1. Sn2Rh4VNb (Cmmm): DFT (r2SCAN) (remark: not the ground state) average distance from Nb to its 12 nearest neighbors 2.816 Å